Task: estimate the transition-state theory with Eckart tunneling on ωB97M-V//ωB97X-D3(BJ) result for the exchange reaction BBr₃(g) + BCl₃(g) → BBr₂Cl(g) + BBrCl₂(g) (remark: not checked against measurements).
Answer: log10(k_∞/cm³ molecule⁻¹ s⁻¹) at 100 °C -23.2, log10(k_∞/cm³ molecule⁻¹ s⁻¹) at 200 °C -21.4, log10(k_∞/cm³ molecule⁻¹ s⁻¹) at 300 °C -20.2 and log10(k_∞/cm³ molecule⁻¹ s⁻¹) at 400 °C -19.3

Q: What does DD-PBE0 on HSE06 geometries give for a B-on-Al substitution next to a Mg-on-Al substitution in wurtzite AlN (#186) (charge +1, spin 1, about Cs symmetry, nucleus: Al with 4 N at 1.86 to 1.90 Å, 1.9 Å from the atom with the most spin, mean of 2 alike) (remark: the isotropic part lacks core polarization)?
A: The ²⁷Al Fermi contact coupling A_iso is -13.5 MHz and the axial part b of the aluminum-27 hyperfine interaction (A∥ = A_iso + 2b) is 0.69 MHz.

Task: estimate the optB88-vdW//rev-vdW-DF2 result for PF₃-precovered Rh(111) (3.0 PF₃ per nm²) with adsorbed CH₃CH₂OH (in-plane cell area 1.01 nm²) (remark: the same calculation in rev-vdW-DF2 missed its lab check on clean surfaces).
Answer: E_ads (negative if bound) -0.98 eV and adsorption energy penalty vs. the clean surface (positive = weaker binding) -0.17 eV

Q: What does DFT (PBEsol) give for Pr-doped antipolar orthorhombic Pbca HfO₂ with 12.5% Pr on the cation sites and 3.12% charge-compensating O vacancies on the O sites (zero stress, one Hf₂₈Pr₄O₆₂ special quasirandom structure (SQS)) (remark: not checked against measurements; the polar phase is strongly distorted)?
A: The energy relative to the polar orthorhombic Pca2_1 phase is -1.5 meV per formula unit.

Task: estimate the HSE06+D3(BJ) result for a near-interface Mo vacancy in the amorphous HfO₂/monolayer MoS₂ stack (3.1 Å from interface 2 on the monolayer MoS₂ side, 6-fold S-coordinated site) (remark: one site in one model; not converged with the cell's size; a broken-symmetry spin state; this method missed its lab check).
Answer: (+3/+2) charge transition level above the a-HfO₂ VBM 1.54 eV and E_c − E(+3/+2), amorphous HfO₂ 4.01 eV

Task: estimate the PBEsol on r2SCAN geometries result for Cr diffusion by exchange with a vacancy in Ti₃SiC₂ (#194) (substitutional on the Si site, paired with V_Si) (remark: not checked against measurements; activation energies built on it missed their lab check).
Answer: migration energy in the (001) plane 0.85 eV and maximum saddle-point energy of the dopant-moving jumps, with the lowest dopant–vacancy pair as zero 0.69 eV

Task: estimate the HSE06 on r2SCAN geometries result for BP (F-43m) with Si on 3.12% of the B sites (1.3×10²¹ cm⁻³) (periodic array of neutral dopants, at the undoped r2SCAN lattice, no spin-orbit coupling) (remark: this method missed its lab check).
Answer: ε_F − ε_v 2.165 eV, m*_opt (electrons) 0.416 m₀ and unscreened plasma frequency 2.11 eV

Task: estimate the PBE0-D3(BJ)/SMD//B3LYP-D4 result for the aqueous oxidation of the Si-Si bond of SiH3-SiH3 (a cluster model of silicon) by H2O2 with H3O⁺ (3 extra explicit H2O, preassociated etchant at 1 mol/L, concerted oxidation) (remark: this method missed its lab check).
Answer: Gibbs free energy of activation from the separated reactants, 2 × Si–O formed, Si–Si and O–O broken, 2 H transferred, T = 25 °C 122.8 kJ/mol

Q: What does rev-vdW-DF2 give for Ta(CH₃)₃Cl₂(ads) → Ta(CH₃)₃Cl(ads) + Cl(ads) on Si-terminated TaSi₂(10-12), CH₃-precovered at 6.5 nm⁻² (in-plane cell area 1.53 nm²) (remark: this method missed its lab check on clean surfaces' barriers; the surface itself rearranges; the saddle has no imaginary mode on a rigid slab; the layer rearranges into a higher form than its reference, and a lower one may exist)?
A: The activation barrier relative to the adsorbed reactant is 1.79 eV.

Q: What does HSE06 on r2SCAN+rVV10 geometries give for 2H-WS2 (P63/mmc) with Mo on 4.17% of the W sites (7.7×10²⁰ cm⁻³) (bulk layered crystal, periodic array of neutral dopants, at the undoped r2SCAN+rVV10 lattice, no spin-orbit coupling) (remark: not checked against measurements)?
A: The energy of the conduction valley at 0.25 of the way from K to H relative to the band edge in the undoped host is 0.122 eV and the doping-induced change in the separation from the CB minimum of the conduction valley at 0.25 of the way from K to H is 0.011 eV.

Task: estimate the HSE06 ΔSCF on r2SCAN+rVV10 geometries result for a surface Hf atom (bonded to 4 O and 2 F, and to N of the adsorbate; 1.1 Å below the adsorbate-free surface's top heavy atom) beside intact adsorbed NF3 on fluorinated monoclinic HfO2(001), with 7.6 bridging F per nm² (coverage 0.95 per nm²) (remark: its lab check passed, but had no case like this; one of several forms of this termination; the surface is metastable, as it has a lower form; its calibration, in a metal, may not carry over; at best metastable, as a reacted form is lower; less sure for a transition metal in a compound).
Answer: Hf 4f7/2 core ionization energy (relative to the vacuum level of the surface with no adsorbate, calibrated using one experimental peak) 22.75 eV

Q: What does HSEsol give for Mg on Al's site next to Si on Al's site in rhombohedral LaAlO3 (R-3c) (in its lowest form at each charge) (remark: rough, as the host's stress is far from linear; the supercell may bias an open shell's anisotropy; not checked against measurements)?
A: The linear strain dependence of the formation energy under in-plane biaxial tension on (001), defect charge +1, Fermi level pinned at the valence band edge is -100 meV/%, the strain derivative of the defect formation energy for uniaxial stress along [100] (tensile strain positive), charge state +1, E_F at the VBM, minimum over defect orientations is -26 meV/% and the upper limit over orientations of the formation energy vs. tensile strain slope, uniaxial stress along [100], charge +1, Fermi energy at the valence band edge is -10 meV/%.

Task: estimate the PBEsol on r2SCAN geometries result for Sb_Zr in a-ZrB₂ (averaged over sites) (remark: not checked against measurements; a learned potential made the glass; sites were chosen for an easy hop of the host's atom).
Answer: activation barrier for a jump into an adjacent vacant Zr site 1.00 eV

Task: estimate the transition-state theory on r2SCAN+rVV10 result for the reaction O-AlCl2* + H2 → O-AlHCl* + HCl (co-reactant's ligand exchange; following O-H* + AlCl3 → O-AlCl2* + HCl; the grafted Al is bonded to one O and one OH of the surface) on α-cristobalite SiO₂(101) slab with 4.9 single Si–OH groups per square nanometer of surface (in-plane supercell area of 1.63 nm²) (remark: this method missed its lab check on barriers).
Answer: base-10 logarithm of the forward reaction rate (s⁻¹ per vacant site) for the gaseous reactant at 1 Torr and 100 °C -20.6, base-10 logarithm of the forward reaction rate (s⁻¹ per vacant site) for the gaseous reactant at 1 Torr and 200 °C -15.5, base-10 logarithm of the forward reaction rate (s⁻¹ per vacant site) for the gaseous reactant at 1 Torr and 300 °C -12.2 and base-10 logarithm of the forward reaction rate (s⁻¹ per vacant site) for the gaseous reactant at 1 Torr and 400 °C -9.9

Q: What does r2SCAN ΔSCF give for a Ga atom (neighbours O at 1.88, 1.93, 1.97, 2.00, 2.02 and 2.22 Å; nearest metal Ga at 2.96 Å) in amorphous multicomponent oxide with In, Ga and Zn cations in a mole ratio of 5:1:3 (defect-free quenched configuration #6) (remark: not checked against measurements; a learned potential made the glass)?
A: The Ga 2p core-level shift (CLS) from the mean Ga binding energy in the pristine film is -0.18 eV.

Task: estimate the RPBE//rev-vdW-DF2 result for the reaction Ru(Me-amd)2(CO)2* → Ru(Me-amd)2(CO)* + CO* on Ru(0001) precovered with 7.5 O per nm² (1.59 nm² cell, Me-amd: N,N'-dimethylacetamidinate) (remark: the barrier may be far too high, as the path may not begin at the reactant's lowest pose; the clean surface was searched harder than the layer).
Answer: change in transition-state energy from the clean surface, with both energies relative to the gas 2.08 eV